Simulation summary

- Sr4In5Ge2 in P2/m: r²SCAN electrons per atom (filled shells, Ge 4p) 3.3, band centre from the Fermi level (filled shells, Ge 4p) -2.58 eV
- Sc-Au-Zn compound ScAu8Zn4 in I4/mmm, tetragonal: r²SCAN shear modulus 26.5 GPa, Young's modulus 73.2 GPa, Poisson ratio 0.38, density 14 g/cm³, hydrostatic bulk modulus 102 GPa, universal anisotropy index 0.25
- zirconium vanadium germanide Zr2V3Ge4 in Pnma, orthorhombic: r²SCAN bulk modulus 136 GPa
- Rb2ZnAsH in P21/m: r2SCAN+rVV10 distance to the next valence band 0.00 eV
- Y-Pd-Zn compound YPd4Zn8 in I4/mmm, tetragonal: r²SCAN interband ε2 (3 eV) 8.0, interband ε2 (5 eV) 6.1
- hafnium iron boride Hf2FeB2 in P4/mbm, tetragonal: r²SCAN energy of formation -0.65 eV/atom
- Ca2Pt4Ga3Si in P-4m2: r²SCAN plasma frequency 4.03 eV, rms Fermi velocity 5.12 ×10⁵ m/s, resistivity times mean free path 16.3 ×10⁻¹⁶ Ω m², lowest plasma frequency 2.89 eV, highest plasma frequency 4.49 eV, resistivity times mean free path along best axis 13.1 ×10⁻¹⁶ Ω m²
- NpOI in P4/nmm, tetragonal: r2SCAN+rVV10 largest spin moment within a sphere 3.34 μB